PW91 run on TiCrH (010) (#38), 6.4 Å film (remark: doubtful: it includes the strain energy of another functional's geometry) finished: surface energy σ = 2.2 J/m2
PBE run on B20 CoSi (P213), neutral Si vacancy, 32-atom cell, Co-rich finished: formation energy E_f = 1.3 eV
PBE run on SiGe (#51), neutral Ge_Si, 32-atom cell, Ge-rich finished: formation energy E_f = 0.0 eV
PBE run on Mg3ZnSi4O12 (#5) (remark: doubtful) finished: hole eff. mass (directional harmonic avg.) = 4.496 mₑ
r2SCAN run on CsRbScInF6 (#216) finished: hole eff. mass (directional harmonic avg.) = 1.323 mₑ
PBEsol run on NdLaTe6, neutral V_Te (next to 2 Nd and 4 Te) in a sheet, 32-atom cell (remark: doubtful) finished: cell spin magnetic moment = 12.24 μB
PBEsol run on Pb5S3Te2 (#166) finished: enthalpy of formation = -0.5 eV/atom
LDA run on Li2ZnGe (F-43m), (110) surface, 8.6 Å film finished: density of states within about 0.2 eV of the Fermi energy = 0.091 states/eV per atom
PBEsol run on YSc2InN4 (010) (#12), 8.2 Å film finished: computed direct band gap = 0.762 eV
HSE06@PBE run on zincblende InP finished: computed band gap = 1.3 eV; vs measured: band gap 1.35 eV (300 K)
PBEsol run on NbP (#109) finished: unit-cell parameter a = 3.317 Å, unit-cell edge length c = 11.30 Å, density = 6.617 g/cm³, mean nearest-neighbour distance = 2.518 Å, minimum interatomic distance = 2.518 Å; vs measured: a = 3.334, c = 11.378 Å (β, NbAs type), density 6.5 g/cm³ (tetragonal, 298 K)
HSE06 run on HfSnO4 (010) (#65), 10.4 Å film finished: ionization potential (IP) = 8.1 eV
revPBE run on Ni2GeSi (010) (#26), 11.3 Å film finished: work function φ = 4.0 eV
PBE+D3(BJ) run on NbSSe (#186), ultrathin sheet, 2 layers finished: mean nearest-neighbour distance = 2.508 Å, thickness between the outermost atoms = 9.411 Å, average layer spacing d_avg = 6.165 Å
PBE run on TaNbC2 (#187), Sb_Nb, 1 in 8 (remark: doubtful) finished: density of states within about 0.4 eV of the Fermi energy = 0.349 states/eV per atom
optB88-vdW run on dhcp Pd (0001), 4.5 Å film finished: surface energy σ = 1.6 J/m2; vs measured: Pd (fcc, Fm-3m): mean surface energy 2.1 J/m²
r2SCAN run on PdNiGe2 (010) (#26), 18.0 Å film finished: work function φ = 4.3 eV
HSE06 run on In3GaSe3S, ultrathin sheet finished: EA = 4.2 eV
PBE run on HfMoC (11-20) (#156), 4.7 Å film finished: density of states within about 0.2 eV of the Fermi energy = 0.632 states/eV per atom
PBE run on GaAl3AsSb3 (#160), neutral V_As, 32-atom cell, from the pure elements finished: formation energy E_f = 3.3 eV
PBE run on FeMoAs2 (#31), W_Mo, 25% W finished: density of states within about 0.4 eV of the Fermi energy = 0.685 states/eV per atom, spin polarisation in the vicinity of the Fermi level = -43.91 %, cell spin magnetic moment = 8.103 μB, largest local magnetic moment (spin contribution) = 1.960 μB
PBE run on SnSi4C5 (#160), N_C (site 5 of 5), 1 in 15 finished: substitutional energy = 0.2 eV
PBE run on CdZnS2 (11-20) (#160), 7.9 Å film finished: EA = 4.0 eV
revPBE+D3(BJ)+SOC run on PbSiCS (#160) (remark: doubtful) finished: hole eff. mass (directional harmonic avg.) = 1.007 mₑ